First-principles data

gaseous Al(iPr), name: isopropylaluminium
functional: binary-encounter-Bethe (BEB) theory on G0W0 levels//ωB97X-D3(BJ)
remark: this method missed its lab check
peak value of the total electron ionisation cross-section Q_ion: 13.2 Å²

monoclinic HfO2 (P21/c), C on O's site next to Sc on Hf's site, charge 0, spin 1/2, on the O site with 3 Hf at a mean 2.08 Å, about C1 symmetry, nucleus: O with 4 Hf at 2.11 to 2.27 Å, 2.55 Å from the atom with the most spin
functional: HSE06
remark: the sign means little, as η is near 1
eQV_zz/h at the ¹⁷O nucleus: -1.09 MHz
EFG asymmetry parameter η: 0.97

4H-carborundum, complex of a vanadium substitutional on Si and a S substitutional on C, 4H polytype, charge 0, spin 3/2, on the quasi-cubic site of C and the quasi-cubic site of Si, about Cs symmetry, nucleus: Si with 4 C at 1.81 to 1.91 Å, 3.2 Å from the atom with the most spin, mean of 2 alike
functional: HSE06
integrated spin magnetization in the atom's Voronoi volume: 0.029 electrons
net s-electron spin within the atom's projector augmented-wave sphere: 0.006 electrons
atomic p spin population ρp (PAW sphere): 0.004 electrons
d-orbital spin population in the atom's PAW sphere: 0.005 electrons

graphene (free-standing) with a divacancy whose 4 rim atoms are O instead of C, plus one Se atom
functional: RPBE-D3(0) on r2SCAN+rVV10 geometries
remark: r2SCAN+rVV10 missed the one such barrier measured; bonds of the sheet break open; partly strain, at r2SCAN+rVV10's lattice constant
transition-state energy for permeation relative to the free atom: 0.96 eV

pristine Cu(111), C atom (in C6H14N; bonded to H, N and 2 C; one of 2 alike) of the adsorbed product of the step SiH3(NiPr2) → SiH3* + NiPr2*, 1.14 nm⁻² coverage
functional: r2SCAN+rVV10
remark: the product may have lower forms
bond distance R(C–H): 1.12 Å
bond distance R(C–N): 1.49 Å
d_C-C: 1.53 Å
vertical distance above the highest heavy atom of the adsorbate-free surface: 2.6 Å

molybdenum (Mo) (Im-3m), ordered alloy with aluminum at a site fraction x = 1/16 on the molybdenum sublattice, uncharged Mo15Al ordered cell, symmetry Pm-3m
functional: r2SCAN
lattice constant a_avg expressed for the parent unit cell: 3.146 Å

interstitial O near the a-HfO2/a-InGaZn4O7 interface, 0.3 Å into a-HfO2 from interface 2, q = +2: 1 O neighbours, q = -2: 1 Hf + 1 In + 1 Zn neighbours
functional: HSE06
remark: one site in one model; includes a wider rearrangement of the stack; the defect moves or rebonds away from this site; not converged with the cell's size; its depth differs with its charge; this method missed its lab check; includes rebonding
E − EV of amorphous InGaZn4O7 for the vertical +1 → 0 transition: 3.29 eV
Franck-Condon relaxation energy in charge state 0 after the vertical transition from +1: 1.62 eV
ΔQ between the relaxed geometries of charge states +1 and 0: 32.9 amu^½ Å

otherwise H-saturated Ge(110), reaction CH3* + H* → CH4(g) (recombinative desorption) at two top atoms that face each other across a trough (Ge-CH3 and Ge-H), 1.36 nm² simulation cell
functional: HSE06-D3(BJ)//r2SCAN+rVV10
remark: r2SCAN+rVV10 missed its lab check on barriers; a state with two lone dangling bonds may have a lower, spin-polarized form
energy barrier measured from the start of the path: 2.29 eV
Ea,rev (from adsorbed products): 1.04 eV

Ti2AlN (P63/mmc), vacancy-assisted Pd migration, substitutional on the Al site, paired with V_Al
functional: r2SCAN
remark: not checked against measurements
binding energy of the solute–vacancy pair (positive values mean binding): 0.01 eV

NH3(ads) → NH2(ads) + H(ads) on Ru(0001) with 1.3 nm⁻² of preadsorbed hexafluoroacetylacetonate, 1.59 nm² cell, hfac: hexafluoroacetylacetonate
functional: harmonic transition-state theory on RPBE//rev-vdW-DF2
log₁₀ of the forward rate constant kf (s⁻¹) at 200 °C: -0.7
log₁₀ of the forward rate constant kf (s⁻¹) at 300 °C: 1.8
log₁₀ of the forward rate constant kf (s⁻¹) at 400 °C: 3.6
log10 of the site-normalized backward rate constant in s⁻¹ at unit coverages, 300 °C: 3.5

(0001)-oriented hexagonal La2O3 with a hydroxylated surface carrying 10.0 OH sites per nm², O atom (in C6H19N3OTa; bonded to H and Ta, and to 2 La of the surface; donating an H bond to O) of the adsorbed product of the step O-Ta(NMe2)4* + H2O → O-Ta(NMe2)3(OH)* + HNMe2 (earlier: Ta(NMe2)5 binds at O-H and loses NMe2 as HNMe2), 0.83 nm⁻² coverage
functional: r2SCAN on r2SCAN+rVV10 geometries
remark: one of several forms of this termination; the surface is metastable, as it has a lower form; the product may have lower forms; a little less sure, as it converged slowly
final-state Bader charge of O, including the core-hole charge: -0.85 e
Bader electrons gained by the adsorbate upon core-hole creation (overestimates the charge transfer): 0.19

Al(C2H5)2Cl(ads) on RhAl(110) with Al/Rh termination
functional: optB88-vdW//rev-vdW-DF2
remark: the same calculation in rev-vdW-DF2 missed its lab check on binding energies
harmonic Gibbs free energy of adsorption at 10 Pa and 300 °C: -0.05 eV
harmonic Gibbs free energy of adsorption at 10 Pa and 400 °C: 0.23 eV

the reaction Ni(iPr-amd)2* + H* → Ni(iPr-amd)* + HiPr-amd* on Ni/Si-terminated NiSi(111) precovered with 2.6 H per nm², 1.54 nm² cell, HiPr-amd: N,N'-diisopropylacetamidine, iPr-amd: N,N'-diisopropylacetamidinate
functional: rev-vdW-DF2
remark: a lower path may have been missed
ΔZPE‡ (forward): -0.07 eV

dissociation of adsorbed Al(CH3)3 into adsorbed Al(CH3)2 and CH3 on Al-terminated Al3Ti(110) with 8.6 preadsorbed Br atoms per nm², periodic surface cell of 1.4 square nanometres
functional: optB88-vdW//rev-vdW-DF2
remark: the same calculation in rev-vdW-DF2 missed its lab check on clean surfaces' barriers; the layer has a lower arrangement that the search missed; the surface itself rearranges; counts from the reactant's rearranged layer; the top may be too high, as its layer is in a higher form than the reactant's; may include a further rebuilding of the surface; any barrier to entering the layer is left out
energy of the activated complex relative to the reactant in the gas phase: 0.15 eV

iridium monosilicide (IrSi) (Pnma), Ta_{Ir}, element-rich limits at μi = μi(pure element) or where a vacancy formation energy reaches zero, other compounds neglected
functional: PBEsol on r2SCAN geometries
remark: not checked against measurements
heat of solution of bulk tantalum at the Ir-rich limit: 0.83 eV
heat of solution of bulk tantalum at the Si-rich limit: -0.62 eV

gaseous i-C3F7CN, name: heptafluoroisobutyronitrile
functional: binary-encounter-Bethe (BEB) theory on G0W0 levels//ωB97X-D3(BJ)
remark: not checked against measurements
total ionisation cross section σ_ion for 15 eV electrons: 0.116 Å²
total ionisation cross section σ_ion for 20 eV electrons: 1.64 Å²
total ionisation cross section σ_ion for 30 eV electrons: 5.96 Å²
total ionisation cross section σ_ion for 50 eV electrons: 11.2 Å²
total ionisation cross section σ_ion for 70 eV electrons: 13.6 Å²
total ionisation cross section σ_ion for 100 eV electrons: 14.7 Å²

theta-aluminium oxide, V_{O}–Hf_{Al} complex, charge 0, spin 1/2, on the Al site with 6 O at a mean 1.93 Å and the O site with 3 Al at a mean 1.79 Å, about Cs symmetry, nucleus: O with 2 Al at 1.75 to 1.89 Å and 1 Hf at 2.07 Å, 2.07 Å from the atom with the most spin, mean of 2 alike
functional: r2SCAN on HSE06 geometries
remark: in a test radical the isotropic part was over 25% off the all-electron value
¹⁷O A_iso: -5.65 MHz
anisotropic part b of the ¹⁷O hyperfine interaction (A∥ = a_iso + 2b): -4.89 MHz

non-crystalline Ga-Zn oxide of metal composition Ga:Zn = 5:1, Ga atom (bonded to 5 O at 1.84 to 2.06 Å), no defects, quench #4
functional: LAK on r2SCAN geometries
remark: such values missed their lab check; a learned potential made the glass
⁷¹Ga quadrupole coupling constant (C_Q): -11.4 MHz

a single Ni adatom on bare RuO2(110)
functional: transition-state theory on RPBE with rev-vdW-DF2's prefactor
remark: the same calculation in r2SCAN+rVV10 missed its lab check on barriers; the slab's magnetism may be an artefact
surface-diffusion hop rate per path, lowest-barrier direction, 25 °C: 2.3e+06 s⁻¹
surface-diffusion hop rate per path, lowest-barrier direction, 100 °C: 4.2e+07 s⁻¹
surface-diffusion hop rate per path, lowest-barrier direction, 250 °C: 1.2e+09 s⁻¹
surface-diffusion hop rate per path, lowest-barrier direction, 400 °C: 7.3e+09 s⁻¹

bare wurtzite ZnO(10-10) surface, C atom (in CH3; bonded to 3 H, and to Zn of the surface; one of 2 alike) of the adsorbed product of the step AlMe2* → AlMe* + Me* (earlier: AlMe3 monomer dissociates at its bond to Me), 0.75 nm⁻² coverage
functional: r2SCAN ΔSCF on r2SCAN+rVV10 geometries
remark: not checked against measurements; the product may have lower forms
ΔEB(C 1s) relative to gaseous Me3Al (reference C bound to 3 H and Al): -1.74 eV
initial-state C 1s binding-energy shift vs. C bound to 3 H and Al in gas-phase trimethylaluminum: -0.10 eV
C 1s CLS final-state contribution (ref. C bonded to 3 H and Al, gaseous TMA): -1.64 eV

the reaction CH3CH2I* → CH2CH2I* + H* on Ir(111) precovered with 1.9 (Cp) per nm², 1.61 nm² cell
functional: harmonic transition-state theory on rev-vdW-DF2
remark: this method missed its lab check on clean surfaces' barriers; the layer has a lower arrangement that the search missed; any barrier to entering the layer is left out; further bonds break past the saddle
log10(sr) at 300 °C, with sr the reactive sticking coefficient without blocking by the layer: 0.0

non-crystalline In-Ga oxide of metal composition In:Ga = 1:5, O atom (bonded to 2 In and 1 Ga; 2.87 Å from the defect) at an O vacancy holding one H (charge +1; as H on metal; the missing O was bonded to 1 In and 2 Ga; nearest metals Ga at 1.6 Å, Ga at 2.0 Å, In at 2.5 Å, Ga at 3.3 Å and Ga at 3.6 Å)
functional: LAK on r2SCAN geometries
remark: such values missed their lab check; a learned potential made the glass
¹⁷O QCC (C_Q): 4.31 MHz

non-crystalline In-Zn oxide of metal composition In:Zn = 1:5, In atom (bonded to 5 O at 2.09 to 2.27 Å), no defects, quench #3
functional: r2SCAN with semicore states
remark: such values missed their lab check, which had only other elements; a learned potential made the glass
indium-115 quadrupolar coupling C_Q: -193 MHz

sinoite (disilicon dinitride oxide), Mn_{Si}, charge 0, spin 3/2, about C1 symmetry, nucleus: Si with 1 O at 1.62 Å and 3 N at 1.72 to 1.73 Å, 3.13 Å from the atom with the most spin
functional: DD-PBE0 on HSE06 geometries
remark: the isotropic part lacks core polarization
²⁹Si Fermi contact term: -7.82 MHz
anisotropic part b of the silicon-29 hyperfine interaction (where A∥ = a + 2b): -0.82 MHz

α-cristobalite SiO2(101) with 4.9 single silanols per nm², reaction O-SiCl3* + H2O + pyridine → O-SiCl2(OH)* + pyridine·HCl (co-reactant's ligand exchange; following O-H* + SiCl4 → O-SiCl3* + HCl; the grafted Si is bonded to one O of the surface), 1.63 nm² cell
functional: HSE06-D3(BJ)//r2SCAN+rVV10
calculated E_LUMO − E_HOMO of the thin slab before the step (surface states counted): 7.69 eV
slab HOMO energy vs. vacuum before reaction: -9.15 eV
slab ε_LUMO referenced to the vacuum level (before reaction): -1.46 eV
calculated HOMO–LUMO gap of the thin slab after reaction (including surface states, any gaseous by-product removed): 7.51 eV
energy of the slab's highest occupied state with respect to vacuum after reaction and desorption of any gaseous byproduct: -8.71 eV
lowest unoccupied energy level of the product slab with respect to vacuum, without any gaseous by-product: -1.20 eV

NiH(tmeda)Cl + SiCl(CH3)3 product channel of the gas-phase Ni(tmeda)Cl2 + SiH(CH3)3 reaction, tmeda: tetramethylethylenediamine
functional: PBE0-D3(BJ)//ωB97X-D3(BJ)
remark: not checked against measurements
Δ‡H at 298 K (triplet PES, referenced to separated reactants): 77.4 kJ mol⁻¹

CH3N* on Pt(111)
functional: RPBE//rev-vdW-DF2
remark: the same calculation in rev-vdW-DF2 missed its lab check
formation energy E_f with respect to gaseous CH4, NH3 and H2: 1.67 eV

non-crystalline In–Ga–Zn oxide with [In]:[Ga]:[Zn] = 1:2:1, O atom (bonded to 2 Ga and 1 Zn; 3.48 Å from the defect) at interstitial H (charge -1; as a hydroxyl; nearest metals In at 2.7 Å, In at 2.9 Å, Ga at 3.1 Å, Ga at 3.2 Å and In at 3.2 Å)
functional: r2SCAN
remark: such values missed their lab check; a learned potential made the glass; metals trap two of the electrons, and in HSE06 such forms are almost never as stable as charge +1; includes a lasting rearrangement of the glass
¹⁷O QCC (C_Q): 5.52 MHz
EFG asymmetry parameter η: 0.62

gaseous MeOCH2CH2OMe, name: 1,2-dimethoxyethane
functional: binary-encounter-Bethe (BEB) theory on G0W0 levels//ωB97X-D3(BJ)
remark: not checked against measurements
Maxwellian electron-impact ionization rate coefficient at Te = 2 eV: 2.3e-16 m³/s
Maxwellian electron-impact ionization rate coefficient at Te = 3 eV: 2.1e-15 m³/s
Maxwellian electron-impact ionization rate coefficient at Te = 5 eV: 1.6e-14 m³/s
Maxwellian electron-impact ionization rate coefficient at Te = 10 eV: 9.2e-14 m³/s

gallium monoarsenide (GaAs), Li_{i}–Cu_{Ga} complex, charge -1, atom: Cu with 4 As at 2.32 to 2.42 Å and 1 Li at 2.38 Å, part of the defect
functional: PBEsol ΔSCF on r2SCAN geometries
remark: such values missed their lab check, which had only other elements; one k-point can split like atoms by about 0.3 eV
Cu 2p XPS chemical shift vs. Cu on the Ga site (q = -2): 0.44 eV

non-crystalline In–Ga–Zn oxide with [In]:[Ga]:[Zn] = 1:1:4, O atom (bonded to 1 In and 3 Zn; 3.34 Å from the defect) at an O vacancy with one H 3.4 Å away (charge -1; as H on metal; the missing O was bonded to 1 Ga and 2 Zn; the metals nearest to the vacant site are Zn at 1.6 Å, Zn at 1.7 Å, Zn at 2.1 Å, Zn at 2.2 Å and Zn at 3.3 Å)
functional: LAK on r2SCAN geometries
remark: such values missed their lab check; a learned potential made the glass; it may ionize in a larger cell; metals trap two of the electrons, and in HSE06 such forms are almost never as stable as charge +1; includes a lasting rearrangement of the glass
¹⁷O QCC (C_Q): 2.35 MHz

clean Au(111) surface after uptake of 1.1 O atoms/nm², reaction O(g) → O(surface), in-plane supercell area: 0.87 nm2
functional: RPBE//r2SCAN+rVV10
remark: r2SCAN+rVV10 missed its lab check
cumulative average reaction energy up to this coverage, starting from zero: -2.50 eV